compound, symmetry, theory, computed energy gap [eV]
Cu2GeTe3 (copper germanium telluride), Cc, HSE06, 0.2
Sr2HfGeO6, P4/mmm, HSE06, 4.0
Li2CaGeO4 (lithium calcium germanate), I-42m, HSE06, 6.2
RbTlPu2Cl8, P2/m, HSE06, 3.6